First-principles data

compound  space group  system  method  remark  result
Fr2Zn2Te3(010) surface  C2/m  4.5-Å-thick slab  r²SCAN  doubtful: the cells may differ in a second way, such as a distortion that only some of them made, so their differences needn't come from the stated change  γ_surf 0.15 J/m2
La6CoSn2  P-62m  -  optB88-vdW  -  average DOS within approximately ±0.4 eV of the Fermi level 1.221 states/eV per atom
In2AlGa3P4As2  C2  -  HSE  -  GH 44.04 GPa; Young's modulus (Voigt–Reuss–Hill average) 110.8 GPa; enthalpy of mixing ΔH_mix from the Imm2 end members InAl2P2As and InGa2P2As -1.493 meV per atom; Hill-averaged Poisson ratio 0.258; empirical-model Hv 6.651 GPa; polycrystalline longitudinal elastic wave velocity vl 5.500 km/s
TiIrZnGa  F-43m  -  HSE  -  calculated width of the largest electronic gap close to EF 0.697 eV; calculated highest occupied to lowest unoccupied eigenvalue gap 0.697 eV
Au15AgIn4  P4/mmm  zinc at the indium position (Zn_In) (site 2 of 2), sublattice concentration 1/8  GGA-PBEsol  -  substitution energy E_sub 0.02 eV
MgLa2P2(101) surface  P4/mbm  10.6-Å-thick slab  optB86b-vdW  doubtful: it includes the strain energy of another functional's geometry  γ_surf 1.56 J/m2
CaV2O5  P21/m  selenium at the oxygen position (Se_O) (next to 3 V), sublattice concentration 1/20  DD-RSH-CAM  -  calculated width of the largest electronic gap close to EF 4.546 eV; calculated highest occupied to lowest unoccupied eigenvalue gap 4.546 eV; net spin magnetisation per cell 0.000 μ_B; highest spin moment of any atom 0.822 μ_B
YS  -  thin film exposing the (001) face, about 11 Å thick, with lutetium in place of the outermost yttrium  PBEsol+SOC  -  E_vac − EF 2.54 eV
PtNiO2(11-20) surface  R-3m  8.5-Å-thick slab  GGA-PBEsol  not the ground state  γ_surf 1.36 J/m2
Ag12Sn3Sb  Fmm2  -  GGA-PBEsol  -  cell volume per atom 18.3 A^3/atom
Hg3S2Te(010) surface  Cc  6.5-Å-thick slab  MS-PBEl  -  calculated bandgap energy 1.05 eV
MgYGe  I4/mmm  -  PET-OMAD-S (machine-learned potential)  without LO-TO splitting  maximum zone-center phonon frequency (no LO-TO splitting) 287 cm-1
Ba2Pt3Zn6  P31m  neutral interstitial hydrogen atom (H_i), 33-atom host supercell  r²SCAN+D3(BJ)  -  average DOS within approximately ±0.4 eV of the Fermi level 0.347 states/eV per atom
VSnSe4  C2/m  two-dimensional structure, 1 layer thick  EV93  -  E_vac − EF 5.12 eV
ordered MgSe0.25Te0.75(11-20) surface  R3m  4.5-Å-thick slab  HSE  -  average nearest-neighbor distance 2.631 Å; z_max − z_min of the slab's atomic positions 2.828 Å; minimum interatomic distance 2.491 Å
InGa5N3As3  P3m1  carbon at the nitrogen position (C_N) (site 1 of 3), sublattice concentration 1/12  r²SCAN  -  cell length a 3.633 Å; lattice constant c 18.26 Å; average distance from the dopant site to its 4 nearest neighbors 2.067 Å; atomic volume change ΔΩ/Ω0 0.218 %